DFT results

| Compound | Case | Method | Remark | Smallest bond length d(Ir–Ir) [Å] | Largest bonded Ir–Ir distance [Å] | Ir(surface)-O(adsorbate) bond distance [Å] |
|---|---|---|---|---|---|---|
| (2×2) phase of fcc-site O on Ir(111) at 1/4 ML coverage | surface Ir atom (bonded to 9 Ir, and to O of the adsorbate; 1.2 Å below the adsorbate-free surface's top heavy atom) beside intact adsorbed EtCOOH, coverage 0.98 per nm² | r²SCAN+rVV10 | at best metastable, as a reacted form is lower | 2.70 | 2.74 | 2.11 |